rhombohedral Ga2Al2PBi3 in R3m, no. 160, in the Ga2Al2PSb3 lattice by HSE12s → density of electronic states g(E) within roughly 0.2 eV on either side of the Fermi level 0.044 states/eV per atom